Simulation summary

Within HSE06, Ni2RuCa2 (Immm) (remark: doubtful: it includes the strain energy of another functional's geometry) is found to have an E_form of 0.04 eV/atom.

Within r2SCAN+rVV10, PtCoSi2 (Pmc21) is found to have an E_form of -0.60 eV/atom.

Within PET-MAD-S 1.6 (machine-learned potential), TiTaSb (P4/nmm) is found to have an E_form of -0.12 eV/atom.

Within r2SCAN-L, HfZrSbN (P-6m2) is found to have an E_form of -1.12 eV/atom.

Hg3CdSe2Te2 (Cmm2) was studied in PBEsol, where its E_form equals -0.23 eV/atom.

Within r2SCAN, YNiHgSn2 (I-4m2) is found to have an E_form of -0.17 eV/atom.

GaAlIn2Te4 (C2) was studied in r2SCAN, where its E_form equals -0.36 eV/atom.

Ca2Sb2O7 (P-1) was studied in r2SCAN, where its E_form equals -2.18 eV/atom.

N4I3BrCl4 (P-1) was studied in r2SCAN+D3(BJ), where its E_form equals -0.24 eV/atom.

ZnCdMg2Se4 (Cm) was studied in vdW-DF-C09, where its E_form equals -0.91 eV/atom.

Ga2Sr2Si2PN5 (P1) was studied in PBEsol, where its E_form equals -0.87 eV/atom.

SnCGeSi5 (Pmm2) was studied in rev-vdW-DF2, where its E_form equals 0.29 eV/atom.

Within r2SCAN+rVV10, Zn3BeSe2Te2 (Pmm2) is found to have an E_form of -0.64 eV/atom.

Within WC, PdNiZr4 (I422) (remark: doubtful: it includes the strain energy of another functional's geometry) is found to have an E_form of -0.41 eV/atom.

Within PBEsol, VLi3O4 (C2/m) is found to have an E_form of -2.29 eV/atom.

Within TPSS, YSr2S3 (P-3m1) (remark: doubtful: it includes the strain energy of another functional's geometry) is found to have an E_form of -2.19 eV/atom.

Within r2SCAN+SOC, GaCuAg2F6 (C2/m) is found to have an E_form of -1.88 eV/atom.

Ni2Ir2W3Mo (Fmm2) was studied in r2SCAN, where its E_form equals -0.10 eV/atom.

Within r2SCAN, SnSi5 (Imm2) is found to have an E_form of 0.07 eV/atom.

Within r2SCAN, Ga5MgO8 (F-43m) is found to have an E_form of -2.08 eV/atom.

Al2Cu2SeSTe2 (C2) was studied in MACE-MPA-0+D3(BJ) (machine-learned potential), where its E_form equals -0.46 eV/atom.

Within LDA, BaSrSe2O6 (R-3) is found to have an E_form of -2.05 eV/atom.

Within LDA, GaYGe2 (P4/mmm) is found to have an E_form of -0.55 eV/atom.

V2BiYO8 (I-4m2) was studied in LDA, where its E_form equals -2.80 eV/atom.

Within PBEsol, Cu2NaTlSe2 (P-3m1) is found to have an E_form of -0.41 eV/atom.

Heusler GaCu2Sc was studied in PET-OMAD-S (machine-learned potential), where its E_form equals -0.41 eV/atom.

Within BEEF-vdW, IrCu (R-3m) is found to have an E_form of 0.10 eV/atom.

Hf3TaC2N2 (Cmmm) was studied in HSE06 (remark: doubtful: it includes the strain energy of another functional's geometry), where its E_form equals -1.31 eV/atom.

Within SG4, ZrBa6Se5S3 (Fmm2) is found to have an E_form of -1.89 eV/atom.

SbSCl (P3m1) was studied in rVV10, where its E_form equals -0.67 eV/atom.

Within r2SCAN+rVV10, Ni2HfMg (Fm-3m) is found to have an E_form of -0.31 eV/atom.

Cd2SeTe (I-42d) was studied in PBEsol, where its E_form equals -0.47 eV/atom.